Task: estimate the rVV10 result for rock-salt PbTe (Fm-3m).
Answer: bulk modulus 40 GPa
Measurements on it find a bulk modulus of 40.85 GPa (rock salt, single crystal, from stiffness constants).

Q: What does PET-OMAD-S (machine-learned potential) give for Ga4Al4NP7 (Cm)?
A: The bulk modulus is 86 GPa.

Q: What does DFT-PBE give for Cs3IBr2 (P-6m2)?
A: The bulk modulus is 9 GPa.

Q: What does DFT-PBE give for silicon (Si) (Ia-3, no. 206)?
A: The bulk modulus is 85 GPa.
Experiment gives it a bulk modulus of 117 GPa (Si-III (bc8), pressure derivative fixed at 5, compression).

Task: estimate the MACE-MPA-0 (machine-learned potential) result for Cd₂MgO₆Zn₃ (P3m1, no. 156).
Answer: bulk modulus 106 GPa

Task: estimate the DFT (r2SCAN) result for B1 tantalum carbide.
Answer: bulk modulus 340 GPa
Measurements on it find a bulk modulus of 330 GPa (298 K, isothermal).

Task: estimate the PET-OMAD-S (machine-learned potential) result for ZrTa2TiSi4 (Pmm2) (remark: doubtful: it relaxed to a cell whose proportions differ from the given one's by over 8%).
Answer: bulk modulus 147 GPa

Q: What does DFT-PBE give for alpha-quartz silica (P3₂21, no. 154)?
A: The bulk modulus is 37 GPa.
As measured, it has a bulk modulus of 37 GPa (α-quartz).